Calculated properties

Q: What does r2SCAN ΔSCF give for an O atom (of a hydroxyl; neighbours In at 2.23 Å (which has 5 O), In at 2.25 Å (5 O), In at 2.29 Å (6 O); H at 0.993 Å; 0.99 Å from the defect) at interstitial H (charge +1; as a hydroxyl; nearest metals Zn at 2.3 Å, In at 2.6 Å, In at 2.7 Å, In at 2.8 Å and In at 3.0 Å) in a-InZnO (In:Zn = 2:1) (remark: a learned potential made the glass; without the cell's charged background, about 0.2 eV higher per unit of positive charge)?
A: The O 1s core-level shift (CLS) from the mean O binding energy in the pristine film is 1.34 eV.

Q: What does r2SCAN+rVV10 give for the etch step (*O)3SiF + HCl(g) + NH3(g) → (*O)2SiClF + *OH + NH3(g) (HCl breaking the Si-O back bond, with NH3 as the proton's relay) on α-cristobalite SiO2(101) surface with 4.9 single silanols/nm² (1.63 nm² slab model) (remark: the saddle covers only a later part of the step)?
A: The ZPE correction to ETS (referenced to the separated reactants) is 0.20 eV.

Q: What does HSE06 on r2SCAN geometries give for an O atom (bonded to 1 In, 1 Ga and 2 Zn at 1.85 to 2.25 Å) in amorphous InGaZnO4 cooled from the melt at 3 K/ps (defect-free, melt-quenched sample 6) (remark: such values missed their lab check; a learned potential made the glass)?
A: The ¹⁷O NMR quadrupolar coupling parameter C_Q is 2.64 MHz.

Q: What does RPA@PBEsol//r2SCAN+rVV10 give for the reaction HCl(g) → HCl(surface, split or whole) on reconstructed hydroxylated tetragonal SrTiO3(001), SrO-terminated, with OH bridging two Sr and lattice OH, after adsorbing 0.8 HCl per nm² (A = 1.21 nm² per surface cell) (remark: not checked against measurements; a rebuilt layer, which a real surface needn't reach)?
A: The mean ΔE_rxn from zero up to this coverage is -1.95 eV.

Q: What does PBEsol ΔSCF on r2SCAN geometries give for a H interstitial defect neighboring a H interstitial defect in sphalerite ZnSe (charge 0, atom: Zn with 4 Se at 2.44 to 2.46 Å, 4.6 Å from the defect) (remark: such values missed their lab check, which had only other elements)?
A: The Zn 2p XPS chemical shift relative to the defect-free host is -0.02 eV.

Q: What does LAK on r2SCAN geometries give for an O atom (bonded to 2 Ga and 2 Zn; 3.58 Å from the defect) at interstitial H (charge +1; as a hydroxyl; nearest metals Ga at 2.4 Å, Ga at 2.4 Å, Zn at 2.6 Å, Zn at 2.7 Å and In at 2.8 Å) in amorphous In-Ga-Zn-O (In:Ga:Zn = 1:2:1) (remark: such values missed their lab check; a learned potential made the glass)?
A: The ¹⁷O NMR quadrupolar coupling parameter C_Q is 3.58 MHz.

Task: estimate the DFT-PBEsol result for Ruddlesden-Popper Ba4Ti3O10 ((001) film at -2% biaxial strain, space group Fmm2) (remark: not checked against measurements).
Answer: min. optical phonon freq. at Γ (34 atoms/cell, no NAC) 43 cm^-1 and highest optical phonon frequency at q = 0 (34-atom cell, no non-analytical correction) 769 cm^-1

Q: What does DFT-r2SCAN give for a Ga atom (bonded to 5 O at 1.87 to 2.01 Å) in amorphous In-Ga-Zn oxide (In:Ga:Zn = 2:3:1) (defect-free, quenched sample 3) (remark: such values missed their lab check; a learned potential made the glass)?
A: The ⁷¹Ga C_Q is -7.5 MHz and the asymmetry parameter η of the electric field gradient tensor is 0.32.

Task: estimate the PW6B95-D3(BJ)//ωB97X-D3(BJ) result for the gas-phase silylation Ru(acac)2(CO)2 + SiH2Cl2 → Ru(SiHCl2)(acac)(CO)2 + Hacac (Hacac: acetylacetone (enol), acac: acetylacetonate) (remark: not checked against measurements; part of the path wasn't followed, so the barrier may be higher).
Answer: enthalpy barrier at 298 K with respect to the free reactants on the singlet potential energy surface 82.9 kJ/mol

Task: estimate the HSE06 at r2SCAN's lattice result for Al on Ga's site next to interstitial N in wurtzite GaN [P63mc] (charge 0, C1 symmetry, local vibrational mode: the 3rd highest of 6, in a phonon gap) (remark: its lab check passed, but had no case like this).
Answer: ω_harm 462 cm^-1

Q: What does HSE06 on r2SCAN geometries give for an O atom (bonded to 3 In at 2.08 to 2.15 Å) in amorphous In-Ga oxide (In:Ga = 1:2) (defect-free, quenched sample 3) (remark: such values missed their lab check; a learned potential made the glass)?
A: The ¹⁷O NMR quadrupolar coupling parameter C_Q is 5.27 MHz.

Q: What does r2SCAN+rVV10 give for Fe/Ru(0001) (single adatom, 1 ML H in fcc hollows) (remark: this method missed its lab check on barriers)?
A: The surface migration energy by the hopping mechanism, easiest direction is 0.483 eV.

Task: estimate the harmonic transition-state theory on rev-vdW-DF2 result for the reaction Zr(N(CH3)2)* + H* → Zr* + HN(CH3)2* on Al-terminated D023-ZrAl3(110) (remark: this method missed its lab check on barriers).
Answer: log10 of the forward rate constant in s⁻¹ at 200 °C, per site at unit coverages -10.4, log10 of the forward rate constant in s⁻¹ at 300 °C, per site at unit coverages -6.5, log10 of the forward rate constant in s⁻¹ at 400 °C, per site at unit coverages -3.7 and log10 of the site-normalized backward rate constant in s⁻¹ at unit coverages, 300 °C 1.4

Q: What does DFT-PBEsol give for a single Ag adatom on Mo(100) (remark: the same calculation in r2SCAN+rVV10 missed its lab check on barriers)?
A: The surface migration energy by the hopping mechanism, easiest direction is 0.469 eV.

Q: What does DD-RSH-CAM give for Br incorporated on the Se sublattice in MgZnSe2 [#115] (atomically ordered alloy) (remark: this method missed its lab check)?
A: The most positive stable charge is 1 e and the lowest thermodynamically stable charge state is 0.00 e.

Task: estimate the r2SCAN+rVV10 result for the band of the antisymmetric Si-N stretch of NH bonded to two Si (the higher in wavenumber of 2 such; one mode per cell) at the reacting site after the step N-H* + Si(nPr)Cl3 → N-Si(nPr)Cl2* + HCl on β-Si3N4(0001) covered with NH2 (6.0 nm⁻²) and NH (6.0 nm⁻²) (A_cell = 1.5 nm²) (remark: such values missed their lab check in r2SCAN+rVV10; the product may have lower forms).
Answer: harmonic vibrational wavenumber ν̃ 1024 cm^-1

Task: estimate the r2SCAN+rVV10//rev-vdW-DF2 result for AlCl3 on Al-terminated RuAl(100) with a preadsorbed CO density of 11.2 × 10¹⁴ cm⁻² (lateral cell area: 1.07 nm²) (remark: the same calculation in rev-vdW-DF2 missed its lab check on clean surfaces; it may split as it lands; it binds differently on the clean surface).
Answer: E_ads − E_ads(clean surface), positive if weaker 2.32 eV

Q: What does DFT-HSE06 give for Bi incorporated on the Ti sublattice in anatase TiO2 (charge 0, spin 1/2, about D2d symmetry, nucleus: Bi with 6 O at 2.11 to 2.18 Å, part of the defect and with the most spin) (remark: this charge is never the stable one)?
A: The local spin population from Voronoi analysis is 0.224 electrons, the local s-channel spin population (PAW-sphere projection) is 0.257 electrons, the net p-electron spin within the atom's projector augmented-wave sphere is -0.025 electrons and the d contribution to the site's PAW-sphere spin magnetisation is -0.002 electrons.

Task: estimate the r2SCAN (VASP) result for N on C's site at the intrinsic stacking fault on (111) in C [Fd-3m] (charge +1) (remark: not checked against measurements).
Answer: E_seg at the site nearest the fault plane, negative for binding 0.020 eV and E_seg at the most stable site near the fault, negative for binding 0.009 eV

Task: estimate the rev-vdW-DF2 result for scission of surface-bound Si3H8 into surface-bound SiH3SiH2 and SiH3 on the Si/Ti termination of Ti5Si3(0001) (remark: this method missed its lab check; the program warned about an electronic state; it probably has a faster way to split; no saddle, as the path falls straight to the products; the top lies below the separated reactants or products).
Answer: energy barrier of the proposed pathway from the adsorbed reactant -0.08 eV and highest energy on the proposed pathway, relative to the vapor-phase reactant -2.72 eV

Task: estimate the DD-r2SCAN result for B incorporated on the Ga sublattice neighboring a Ga-on-As antisite in zinc-blende GaAs (most stable geometry for each charge state).
Answer: relaxation volume in charge state -1 with the Fermi level at the valence band maximum -17.4 Å³, V_rel (q = -1, EF = CBM) -35.6 Å³, (dE_f/dε_∥)_min over orientations, (001) biaxial strain, tension positive, q = -1, EF = E_VBM 66 meV/%, maximum dE_f/dε over defect orientations for biaxial tensile strain in the (001) plane, q = -1, EF at the VBM 107 meV/%, strain derivative of the defect formation energy for uniaxial stress along [110] (tensile strain positive), charge state -1, EF at the VBM, minimum over defect orientations 25 meV/% and max. dE_f/dε over orientations (uniaxial stress ∥ [110], tensile ε > 0, q = -1, EF = E_VBM) 75 meV/%

Task: estimate the DFT-r2SCAN result for an O atom (bonded to 1 Ga and 2 Zn; 3.18 Å from the defect) at an O vacancy holding two H (charge +2; as one H on metal and a hydroxyl; the missing O was bonded to 4 Zn; nearest metals Zn at 1.9 Å, Zn at 1.9 Å, Zn at 2.3 Å, Zn at 2.9 Å and Zn at 3.1 Å) in a-GaZnO (Ga:Zn = 1:5) (remark: such values missed their lab check; a learned potential made the glass).
Answer: ¹⁷O NMR quadrupolar coupling parameter C_Q 4.49 MHz and asymmetry parameter η of the electric field gradient tensor 0.28

Q: What does DFT-r2SCAN give for substitutional W on the Ru site in amorphous Ru46W28N26 (site-averaged) (remark: not checked against measurements; a learned potential made the glass; only 2 sites gave a value)?
A: The site-substitution energy against elemental bulk W and Ru is -0.44 eV.

Q: What does HSE06 on r2SCAN geometries give for an added Sb atom in a-La2O3 (charge q = +5, EF − E_VBM = Eg/2, mean of the per-cell minimum-energy sites) (remark: not checked against measurements; a learned potential made the glass; charge or spin leaves the guest in some cells; an electronic state is unsure; the glass settled further in some cells; this method may prefer other sites)?
A: The solution energy relative to a free Sb atom is -1.18 eV.

Q: What does transition-state theory on rev-vdW-DF2//r2SCAN+rVV10 give for the reaction TaCl5 → TaCl4* + Cl* (dissociative adsorption) on bare monoclinic HfO2(-111) (lateral cell size 1.31 nm²) (remark: r2SCAN+rVV10 missed its lab check on barriers)?
A: The log10(kf/s⁻¹) at 100 °C starting from the adsorbed pre-reaction complex is 5.8, the log10(kf/s⁻¹) at 200 °C starting from the adsorbed pre-reaction complex is 7.2, the log10(kf/s⁻¹) at 300 °C starting from the adsorbed pre-reaction complex is 8.1 and the log10(kf/s⁻¹) at 400 °C starting from the adsorbed pre-reaction complex is 8.8.

Q: What does transition-state theory on RPBE with r2SCAN+rVV10's prefactor give for a single Pt adatom at a close-packed step on the Au(100) surface (remark: the same calculation in r2SCAN+rVV10 missed its lab check on barriers; the adatom is metastable, as it's lower once it enters or rearranges the surface)?
A: The hopping rate per path along the step edge, at its foot, at 25 °C is 570 s⁻¹, the hopping rate per path along the step edge, at its foot, at 100 °C is 52000 s⁻¹, the hopping rate per path along the step edge, at its foot, at 250 °C is 8.8e+06 s⁻¹ and the hopping rate per path along the step edge, at its foot, at 400 °C is 1.5e+08 s⁻¹.

Task: estimate the DFT-HSE06 result for Sr incorporated on the Al sublattice in wurtzite AlN (charge 0, spin 1/2, about Cs symmetry, nucleus: Sr with 5 N at 2.28 to 2.95 Å, part of the defect, 2.28 Å from the atom with the most spin) (remark: the isotropic part lacks core polarization).
Answer: ⁸⁷Sr A-tensor principal component with the smallest absolute value 6.36 MHz, strontium-87 hyperfine tensor eigenvalue with the middle absolute value 6.49 MHz and largest-magnitude principal value of the ⁸⁷Sr hyperfine tensor -40.0 MHz

Q: What does DFT-r2SCAN give for NiSi2(111)/TiN(111) coincidence interface with Si and N terminations respectively, Ni on a Si site (antisite at an Si site, 1.7 Å from the interface plane, 0.88 nm² of interface per antisite, matching 7:12 surface unit cells, rotated 10.9°, TiN at -2.8% and -2.8% strain) (remark: not checked against measurements; an idealized interface, with no sites tried inside the TiN)?
A: The solute segregation energy, referenced to a substitutional site in bulk NiSi2 (negative values favour segregation) is 0.75 eV.

Task: estimate the DFT-HSE06 result for Ag incorporated on the Zn sublattice neighboring a Li interstitial defect in wurtzite ZnO (charge +1, spin 1/2, about Cs symmetry, nucleus: O with 3 Zn at 1.95 to 1.99 Å and 1 Ag at 2.03 Å, 2.03 Å from the atom with the most spin).
Answer: isotropic hyperfine parameter a for ¹⁷O -23.4 MHz, anisotropic ¹⁷O hyperfine coupling constant b (A∥ = a + 2b) -30.3 MHz, ¹⁷O nuclear quadrupole coupling e²Qq/h -2.88 MHz, ηQ 0.26, local spin population from Voronoi analysis 0.180 electrons and local s-channel spin population (PAW-sphere projection) 0.004 electrons

Q: What does DD-PBE0 on HSE06 geometries give for Cr incorporated on the Al sublattice in alpha-Al2O3 (charge -1, spin 2, about C1 symmetry, nucleus: Cr with 6 O at 1.97 to 2.20 Å, part of the defect and with the most spin) (remark: not checked against measurements)?
A: The chromium-53 nuclear quadrupole coupling constant (NQCC) is -38.3 MHz.

Task: estimate the B3LYP-D4/C-PCM result for the second transition state in the aqueous cleavage of the Si-N bond of Si(SiH3)3-NHSiH3 (a cluster model of silicon-rich nitride) by OH⁻ (3 further explicit waters, etchant at 1 mol/L, associative path; at this point: Si-N breaks and H transfer).
Answer: Si–N distance to the leaving group 2.102 Å and magnitude of the imaginary frequency ν‡ 936 cm^-1

Q: What does DFT (LDA) give for the 8-formula-unit perovskite SrZrO3 cell containing 1 Bi and 1 Li in place of Sr atoms (lowest-energy configuration found, zero stress, space group Pm, pseudocubic axes with a ≤ b ≤ c) (remark: the same calculation in r2SCAN+rVV10 missed its lab check; the cell is polar, so this may be a frozen ferroelectric's response)?
A: The soft-mode frequency (E ∥ a) is 63 cm^-1, the soft-mode wavenumber along b is 104 cm^-1, the soft-mode frequency along the c axis is 65 cm^-1, the soft-mode dielectric strength normalised to the sum over all polar phonons (E ∥ a) is 0.11, the fractional soft-mode contribution to ε_ion along b is 0.10 and the soft-mode fraction of the ionic dielectric constant along c is 0.20.